Computed values

RbKPd2F6 in Fm-3m by r2SCAN => total magnetic moment per atom 0.00 Bohr magnetons per atom